Task: estimate the r²SCAN+rVV10+SOC result for monoclinic YInGe<sub>2</sub>O<sub>7</sub> in C2, no. 5 (-2% biaxial strain in the (001) plane).
Answer: volume per atom 13 Å³/atom

Q: What does MACE-MPA-0 (machine-learned potential) give for tetragonal La<sub>2</sub>Rh<sub>4</sub>NiPdB<sub>2</sub> in I4/mmm, no. 139 (+3% uniaxial strain along [001])?
A: The volume per atom is 16 Å³/atom.

Q: What does SevenNet-0 (machine-learned potential) give for tetragonal Ca<sub>4</sub>AuCu in I422, no. 97 (+1% biaxial strain in the (001) plane)?
A: The volume per atom is 29 Å³/atom.

Q: What does LDA give for rhombohedral ordered ZnS<sub>0.4</sub>Te<sub>0.6</sub> in R3m, no. 160?
A: The volume per atom is 23 Å³/atom.